{"compound": "the gas-phase dissociative electron attachment e⁻ + GaFBr2 → GaFBr + Br⁻", "method": "ωB97M-V//ωB97X-D3(BJ)", "remark": "not checked against measurements", "thermochemical threshold energy at 0 K [eV]": 0.19}
{"compound": "monoclinic ZrO2", "space_group": "P21/c", "system": "interstitial F next to interstitial H, in its lowest form at each charge", "method": "DFT-HSE06", "remark": "the pair may not be bound; not checked against measurements", "transition level above the valence band top at a hydrostatic volume change of -1.5% (0/-2) [eV]": 4.396, "transition level above the valence band top at a hydrostatic volume change of +1.5% (0/-2) [eV]": 4.392, "transition level above the valence band top at +2% biaxial strain in the (001) plane (0/-2) [eV]": 4.278, "transition level above the valence band top at -1% strain under uniaxial stress along [100] (0/-2) [eV]": 4.431, "transition level above the valence band top at +1% strain under uniaxial stress along [100] (0/-2) [eV]": 4.344}
{"compound": "a-InGaZnO4 obtained at a quenching rate of 3 K ps⁻¹", "system": "O atom (bonded to 3 In and 1 Ga at 1.84 to 2.19 Å), pristine structure from quench run 3", "method": "r2SCAN with semicore states", "remark": "such values missed their lab check; a learned potential made the glass", "quadrupole coupling C_Q of ¹⁷O [MHz]": 1.91}
{"compound": "aqueous conversion of [CoF(OH)(H2O)4] (octahedral, quartet) to [CoF(OH)(H2O)3] (trigonal bipyramidal, quartet)", "system": "liquid water as the balancing species", "method": "PBE0-D3(BJ)/SMD//B3LYP-D4 with no outer waters", "remark": "not checked against measurements", "standard Gibbs energy change at 25 °C [kJ/mol]": -6.6}
{"compound": "HF/RuO2(110) adsorption system with a bare substrate", "system": "coverage 0.85 per nm², reacted: split into F (on Ru) and H (on O), 1 F-H bond opened", "method": "RPBE", "remark": "the same calculation in r2SCAN+rVV10 missed its lab check; the slab's magnetism is unchecked", "reactive adsorption energy from the gas (negative if exothermic) [eV]": -1.15}
{"compound": "(101) surface of α-cristobalite SiO2 with a single-silanol density of 4.9 nm⁻²", "system": "etch step (*O)3Ge(OH) + HCl(g) → (*O)3GeCl + H2O(g) (HCl replacing OH; Ge in place of the reacting Si atom), simulation cell of 1.63 nm²", "method": "HSE06-D3(BJ)//r2SCAN+rVV10 with a CCSD(T) cluster correction", "remark": "not checked against measurements", "adsorption energy before reaction (negative if bound) [eV]": -0.32, "reaction energy (from the separated reactants to the separated products) [eV]": -0.11, "reaction energy (from the separated reactants to the adsorbed products, before desorption) [eV]": -0.45, "desorption energy of the gaseous product [eV]": 0.34}
{"compound": "Si-N bond breaking by H2O (aqueous, Si3N4 cluster model Si(OH)2F-NHSiH3)", "system": "neat H₂O, associative path, 3 added explicit H₂O", "method": "PBE0-D3(BJ)/SMD//B3LYP-D4", "remark": "this method missed its lab check; in ωB97M-V/SMD it lies below a neighboring minimum, so is no barrier from that side", "Gibbs energy of the second transition state relative to the separated reactants (H transfer, 25 °C) [kJ/mol]": 39.9}
{"compound": "bare Mo(110) surface", "system": "reaction [C6H17N2Si]* + MoO2(acac)2 → acac* + [C6H17N2Si]MoO2(acac)* (MoO2(acac)2 = bis(acetylacetonato)dioxomolybdenum) at a full inhibitor layer of bis(dimethylamino)dimethylsilane (bound by SiMe2(NMe2)2 → SiC6H17N2* + ½ H2; 2.0 per nm²), surface cell area 1.54 nm², p = 10 Pa", "method": "transition-state theory on optB88-vdW//r2SCAN+rVV10", "remark": "not checked against measurements; from a constrained structure, not a true saddle; the adsorbed precursor is ionized, so this holds only at about one per cell; the final products' energy is unknown; with estimated vibrations", "log10 of the net rate per site in s⁻¹, ignoring competing reactions (150 °C)": -35.9, "log10 of the net rate per site in s⁻¹, ignoring competing reactions (250 °C)": -29.5, "log10 of the net rate per site in s⁻¹, ignoring competing reactions (350 °C)": -25.6}
{"compound": "gas-phase reaction [Zn(OEt)2]2 → 2 Zn(OEt)2", "method": "PBE0-D3(BJ)", "remark": "not checked against measurements", "dissociation enthalpy at 298 K [kJ/mol]": 165.0, "reaction entropy at 298 K and 1 bar [J/(mol K)]": 191}
{"compound": "initially bare TiN(100), then modified (added Cl: 2.8 per nm²)", "system": "recoil ejection of Cl from the surface, kick along the outward normal to the Cl atom, which has 1 Cl-Ti bond to the surface and is outermost, 0.71 nm² cell at 0 K", "method": "r2SCAN+rVV10 on r2SCAN geometries", "remark": "not checked against measurements", "frozen-atom removal energy (to take neutral Cl far away with every atom frozen) [eV]": 4.50}
{"compound": "gas-phase ion-pair formation e⁻ + Ir(acac)(C2H4) → Ir(C2H4)⁺ + acac⁻ + e⁻", "system": "acac: acetylacetonato", "method": "B2GP-PLYP-D3(BJ)//ωB97X-D3(BJ)", "remark": "not checked against measurements", "thermochemical threshold energy at 0 K [eV]": 8.63}
{"compound": "the gas-phase reaction GeEt2 → GeEt + Et", "method": "ωB97M-V//PBE0-D3(BJ)", "bond dissociation enthalpy at 298 K [kJ/mol]": 254.4, "Gibbs energy of reaction at 298 K and 1 bar [kJ/mol]": 199, "Gibbs energy of reaction at 500 K and 1 bar [kJ/mol]": 159, "Gibbs energy of reaction at 700 K and 1 bar [kJ/mol]": 120}
{"compound": "clean molybdenum (110) versus OH-terminated amorphous SiO2 (4.1 OH/nm²)", "system": "initial uptake of bis(tert-butylimido)bis(dimethylamido)molybdenum after the inhibitor 3-hexyne (100 Pa; a layer with a one-molecule gap in each cell wherever it stays), partial pressure of the precursor: 10 Pa", "method": "transition-state theory on optB88-vdW//r2SCAN+rVV10 (no better than guessing on published processes)", "remark": "r2SCAN+rVV10 missed its lab check on sticking probabilities; first steps on ideal surfaces, not a film's selectivity; one patch of a glass that a learned potential made; the slab has a lower form; this approach missed its lab check on selectivity; uptake on Mo(110) is rough; uptake on SiO2 may be too high", "log10 of the uptake rate on Mo(110) over that on SiO2 (150 °C)": -35.0, "log10 of the uptake rate on Mo(110) over that on SiO2 (250 °C)": -30.5, "log10 of the uptake rate on Mo(110) over that on SiO2 (350 °C)": -27.4}
{"compound": "substitutional ruthenium on an tantalum site in a-Ta50N32O18", "system": "mean across local environments, one per site", "method": "RPBE on r2SCAN geometries", "remark": "not checked against measurements; a learned potential made the glass; the electronic state varies in some hops; sites were chosen for an easy hop of the host's atom", "barrier to hop into a neighbouring Ta vacancy [eV]": 1.87}
{"compound": "surface dissociation step CH3NC* + * → CH2NC* + H* on Co/Si-terminated CoSi(100)", "method": "harmonic transition-state theory on optB88-vdW//rev-vdW-DF2", "remark": "the same calculation in rev-vdW-DF2 missed its lab check on barriers", "log10 of the forward rate constant in s⁻¹ (200 °C)": 0.4, "log10 of the forward rate constant in s⁻¹ (300 °C)": 2.3, "log10 of the forward rate constant in s⁻¹ (400 °C)": 3.6, "log10 of the backward rate constant in s⁻¹ (300 °C, per site at unit coverages)": 8.6}
{"compound": "monoclinic (P21/c) HfO2 with La on 12.5% of the cation sites, Ti on 6.25% of the cation sites and compensating vacancies on 3.12% of the O sites", "system": "stress-free, one quasi-random Hf26La4Ti2O62 cell", "method": "r2SCAN+rVV10", "remark": "not checked against measurements", "Hill bulk modulus [GPa]": 184, "Hill shear modulus [GPa]": 83}
{"compound": "gaseous RhCp(CO)(PMe3)", "system": "name: carbonyl(cyclopentadienyl)(trimethylphosphine)rhodium", "method": "binary-encounter-Bethe (BEB) theory on Hartree-Fock orbitals with an ωB97M-V threshold", "remark": "not checked against measurements; Hartree-Fock's electronic state may differ from DFT's", "peak total electron-impact ionization cross section [Å²]": 30.9, "electron energy at the peak of the ionization cross section [eV]": 76}
{"compound": "amorphous oxide with a metal composition of In:Ga:Zn = 1:3:2", "system": "O atom (bonded to 1 In, 1 Ga and 1 Zn; 3.21 Å from the defect) (the lower in shift of 2 such) at an O vacancy (charge +2; the missing O was bonded to 2 Ga and 1 Zn; nearest metals Ga at 2.3 Å, Zn at 2.7 Å, Ga at 3.2 Å, Ga at 3.4 Å and Zn at 3.5 Å)", "method": "DFT-r2SCAN", "remark": "not checked against measurements; a learned potential made the glass; without the cell's charged background, about 0.2 eV higher per unit of positive charge; with the core hole its sign may differ", "initial-state O 1s binding-energy shift (relative to its element's mean in the defect-free film) [eV]": -0.09, "initial-state O 1s binding-energy shift (relative to the same atom without the defect) [eV]": 0.04}
{"compound": "adsorbed Au cluster of size n = 3 on Ru(0001)", "system": "most stable three-dimensional or standing geometry", "method": "r2SCAN+rVV10", "shortest Au-Au distance within the cluster [Å]": 2.62, "shortest distance to a surface Ru atom [Å]": 2.65, "net Bader charge on the cluster [e]": -0.54, "net Hirshfeld spin moment on the cluster [μB]": 0.0, "adhesion energy against the free cluster frozen in this shape (positive if bound) [eV]": 6.46}
{"compound": "gas-phase dissociative ionization e⁻ + SiCl3(StBu) → SiCl3⁺ + StBu + 2 e⁻", "method": "r2SCAN-D4//ωB97X-D3(BJ)", "remark": "not checked against measurements", "thermochemical threshold energy at 0 K [eV]": 11.50}
{"compound": "zinc-blende gallium monoarsenide", "space_group": "F-43m", "system": "(V(As) + H(i)) complex, charge -1, spin 1/2, about C1 symmetry, nucleus: Ga with 3 As at 2.48 to 2.50 Å and 1 H at 2.56 Å, with the most spin", "method": "DFT-HSE06", "remark": "this charge is never the stable one; the isotropic part lacks core polarization", "isotropic ⁶⁹Ga hyperfine coupling a [MHz]": 2285, "axial ⁶⁹Ga hyperfine coupling b (A∥ = a + 2b) [MHz]": 69.5}
{"compound": "gaseous GaBr3(NHMe2)", "system": "name: tribromo(dimethylamine)gallium", "method": "ωB97X-D3(BJ)", "Hirshfeld charge on the Ga atom [e]": 0.34, "Hirshfeld charge on each Br atom [e]": -0.22, "Hirshfeld charge on the dimethylamine ligand [e]": 0.32}
{"compound": "β-Ga2O3:Si (C2/m) with [Si] = 3.2×10²¹ cm⁻³ (8.33% of the Ga sites)", "system": "periodically repeated neutral dopants, site with 4 O neighbors, r2SCAN lattice constants of the pristine host, no SOC", "method": "DFT-r2SCAN", "remark": "not checked against measurements", "number of free electrons per dopant": 1}
{"compound": "the reaction CH2CH* → C2H2* + H* on Hf/N-terminated HfN(100)", "method": "harmonic transition-state theory on r2SCAN+rVV10//rev-vdW-DF2", "remark": "the same calculation in rev-vdW-DF2 missed its lab check on barriers; the program warned about an electronic state", "log10 of the forward rate constant in s⁻¹ (200 °C)": 4.9, "log10 of the forward rate constant in s⁻¹ (300 °C)": 6.3, "log10 of the forward rate constant in s⁻¹ (400 °C)": 7.3, "log10 of the backward rate constant in s⁻¹ (300 °C, per site at unit coverages)": 5.4}